At the r2SCAN meta-GGA level, hexagonal Zr₃RhGa₃Ge₂ in P-62m, hexagonal shows a saturation magnetization of 0.034 T and a spin polarization ratio at the Fermi level of 4 %.
According to r²SCAN+U, monoclinic KPb₂UCl₈ in P2/m, monoclinic has a saturation magnetization of 0.087 T.
At the r2SCAN meta-GGA level, tetragonal HfZr₂Zn₂ in P4/mbm, tetragonal shows a saturation magnetization of 0.11 T and a spin polarization ratio at the Fermi level of -13 %.
At the r²SCAN+U level, CsMgUBr6 in P-31c shows a saturation magnetization of 0.094 T.